1. (001)-oriented yavapaiite-type GeO8P2Sr surface (C2/m, monoclinic), terminated by a half layer of Sr over O, from the bulk band edges: DFT-r2SCAN ionization potential 4.47 eV
2. (001)-oriented ordered Hg0.5Zn0.5Te surface (I-42d, tetragonal), terminated by Zn (out of HgZn) over 2 Te, from the bulk band edges: r2SCAN+rVV10 ionization potential 5.05 eV
3. (100)-oriented Ba3Fe2Ge4O14 surface (C2, monoclinic), terminated by a half layer of BaFe2 over 2 O, from the bulk band edges: r2SCAN+U ionization potential 4.50 eV
4. Gd5Y3O12 (I212121), (101) surface, ending in GdO2 over Y2O, from the bulk band edges: DFT-HSE06 ionization potential 5.78 eV
5. claudetite II (As2O3), (001) facet, terminated by AsO over AsO and O, from the bulk band edges: r2SCAN+rVV10 ionization potential 6.09 eV
6. (102)-oriented Ba2Cl7Er surface (P2_1/c, monoclinic), terminated by 2 Cl over Cl, from the bulk band edges: r2SCAN+rVV10 (remark: 4f levels left out) ionization potential 7.66 eV
7. (100)-oriented LaO9Sb3 surface (Cmcm, orthorhombic), terminated by 2 O over LaSb3O5, from the bulk band edges: DFT-r2SCAN ionization potential 7.75 eV
8. (013)-oriented BaCoO5Sm2 surface (Immm, orthorhombic), terminated by CoO over O, from the bulk band edges: DFT-HSE06 (remark: 4f levels left out) ionization potential 4.77 eV
9. (10-17)-oriented Li16N8OTa2 surface (R-3, rhombohedral), terminated by N (out of LiTaN2) over Li, a half layer of Li, a half layer of Li, N, LiTaN (out of LiTaN2) and 2 Li, from the bulk band edges: DFT-HSE06 ionization potential 4.88 eV
10. (010)-oriented AlO8RuSr4 surface (Cmmm, orthorhombic), terminated by 2 O over 2 Sr, from the bulk band edges: DFT-r2SCAN ionization potential 3.58 eV
11. (20-1)-oriented O13Sr2Ti6 surface (C2/m, monoclinic), terminated by O over O and Sr, from the bulk band edges: r2SCAN+U ionization potential 3.61 eV
12. PbZrO3 (I4/mcm), (110) surface, ending in O over Zr2O2, from the bulk band edges: DFT-r2SCAN ionization potential 5.09 eV
13. (012)-oriented BiF3N2 surface (P2_1/m, monoclinic), terminated by Bi over NF, from the bulk band edges: r2SCAN+rVV10 ionization potential 7.52 eV
14. (210)-oriented MgO surface (Fm-3m, cubic), terminated by a half layer of MgO over MgO, from the bulk band edges: DFT-r2SCAN ionization potential 5.60 eV [lab value: MgO (Fm-3m): ionisation energy 6.7 eV (MIES)]
15. (110)-oriented Mn2S4Sn surface (Cmmm, orthorhombic), terminated by a half layer of MnSn over 2 S, from the bulk band edges: DFT-r2SCAN ionization potential 5.58 eV
16. (100)-oriented B2MgO5Sr surface (P2_1/c, monoclinic), terminated by O over O and SrB, from the bulk band edges: DFT-HSE06 ionization potential 7.21 eV
17. (201)-oriented BiS3Sb surface (Pnma, orthorhombic), terminated by S over Bi, from the bulk band edges: DFT-HSE06 ionization potential 5.91 eV
18. (001)-oriented Al2As4Ba3 surface (Pnma, orthorhombic), terminated by As over 2 Al, from the bulk band edges: r2SCAN+rVV10 ionization potential 4.90 eV
19. (101)-oriented Al2SnTe surface (I-42d, tetragonal), terminated by a half layer of Al over Te, from the bulk band edges: DFT-HSE06 ionization potential 4.90 eV
20. (110)-oriented ordered Mg0.5Hg0.25Cd0.25S surface (I-42m, tetragonal), terminated by HgCdS2 over Mg2S2, from the bulk band edges: DFT-HSE06 ionization potential 7.03 eV
21. (041)-oriented Fe2S2Tl surface (Cmcm, orthorhombic), terminated by Tl over S, from the bulk band edges: DFT-HSE06 ionization potential 4.29 eV
22. (001)-oriented tetragonal double perovskite CdO6Sr2W surface, terminated by O over 2 Sr, from the bulk band edges: DFT-HSE06 ionization potential 5.23 eV
23. (001)-oriented B2LaLiO6Rb2 surface (P2_1/c, monoclinic), terminated by BO over Rb, from the bulk band edges: DFT-r2SCAN ionization potential 4.71 eV
24. (10-1)-oriented AgSe4Sn2Y surface (P2/m, monoclinic), terminated by a half layer of AgSnSe2 over YSnSe2, from the bulk band edges: DFT-HSE06 ionization potential 5.00 eV
25. (10-11)-oriented CoO6RuSr surface (P312, trigonal), terminated by a half layer of O over Co, from the bulk band edges: DFT-HSE06 ionization potential 6.27 eV
26. (10-11)-oriented Cl3MgRb surface (P6_3/mmc, hexagonal), terminated by Cl (out of RbCl) over Mg, 2 Cl, Mg, RbCl3, Mg, 2 Cl, Mg, RbCl and RbCl3, from the bulk band edges: DFT-HSE06 ionization potential 8.09 eV
27. ZnAs (Pbca), (100) surface, ending in As over Zn, from the bulk band edges: DFT-r2SCAN ionization potential 5.03 eV
28. La3Zn3Ge2SbO14 (P321), (10-10) surface, ending in O over La, from the bulk band edges: DFT-HSE06 ionization potential 6.96 eV
29. (001)-oriented Ba2MgO3 surface (C2/c, monoclinic), terminated by O over Ba, from the bulk band edges: DFT-HSE06 ionization potential 5.33 eV
30. NaMo6Cl13 (P-1), (01-1) surface, ending in Na (out of NaCl) over Cl (out of NaCl) and Cl, from the bulk band edges: DFT-HSE06 ionization potential 6.87 eV
31. (111)-oriented Ba3I2Si surface (Fddd, orthorhombic), terminated by Ba over I, from the bulk band edges: DFT-HSE06 ionization potential 2.58 eV
32. (010)-oriented CuO4S surface (Pnma, orthorhombic), terminated by a half layer of O over a half layer of SO2, a half layer of O and Cu, from the bulk band edges: DFT-HSE06 ionization potential 10.75 eV